First-principles data

formula, space group, functional, formation energy per atom [eV/atom]
Gd2Pd2Sn, P4/mbm, PBE+U, -0.87